{"formula": "wurtzite GaN", "sg": "P6₃mc, hexagonal", "case": "(As_N–Li_Ga) defect complex, charge -1, spin 1/2, about C3v symmetry, nucleus: Ga with 3 N at 1.93 to 1.95 Å and 1 As at 2.30 Å, 2.3 Å from the atom with the most spin, mean of 3 alike", "xc": "HSE06", "quadrupole coupling eQVzz/h of ⁶⁹Ga [MHz]": -8.06, "field-gradient asymmetry η": 0.46, "net spin on the atom (in its Voronoi cell) [electrons]": 0.026, "net p spin on the atom (in its PAW sphere) [electrons]": 0.007, "net d spin on the atom (in its PAW sphere) [electrons]": 0.005}
{"formula": "β-Ga₂O₃", "sg": "C2/m, monoclinic", "case": "(Cl_O–Li_Ga) defect complex, charge 0, spin 1/2, on the Ga site with 4 O at a mean 1.84 Å and the O site with 3 Ga at a mean 1.91 Å, about C1 symmetry, nucleus: Ga with 4 O at 1.83 to 1.86 Å, 3.22 Å from the atom with the most spin", "xc": "PBEsol on HSE06 geometries", "remark": "the sign means little, as η is near 1", "quadrupole coupling eQVzz/h of ⁶⁹Ga [MHz]": 15.9}
{"formula": "indium gallium zinc oxide InGaZnO₄", "sg": "P2/m, monoclinic", "case": "Ir_Ga, Ga and Zn ordered in rows, charge 0, spin 1, about Cs symmetry, nucleus: Ga with 5 O at 1.91 to 2.04 Å, 3.12 Å from the atom with the most spin", "xc": "DD-PBE0 on HSE06 geometries", "quadrupole coupling eQVzz/h of ⁶⁹Ga [MHz]": 11.3, "net spin on the atom (in its Voronoi cell) [electrons]": -0.002}
{"formula": "corundum (Al₂O₃)", "case": "(Ga_Al–Ga_Al) defect complex, charge -1, spin 1/2, about C1 symmetry, nucleus: Ga with 4 O at 1.98 to 2.27 Å, part of the defect and with the most spin", "xc": "r2SCAN on HSE06 geometries", "remark": "this charge is never the stable one", "quadrupole coupling eQVzz/h of ⁶⁹Ga [MHz]": 21.7, "net spin on the atom (in its Voronoi cell) [electrons]": 0.424}
{"formula": "cubic In₂O₃", "case": "(Ga_In–Mg_In) defect complex, charge 0, spin 1/2, on the In site with 6 O at a mean 2.18 Å and the In site with 6 O at a mean 2.19 Å, about C1 symmetry, nucleus: Ga with 6 O at 2.00 to 2.15 Å, part of the defect, 2.15 Å from the atom with the most spin", "xc": "PBEsol on HSE06 geometries", "remark": "a lower, rearranged state exists", "quadrupole coupling eQVzz/h of ⁶⁹Ga [MHz]": 12.7, "net spin on the atom (in its Voronoi cell) [electrons]": -0.006}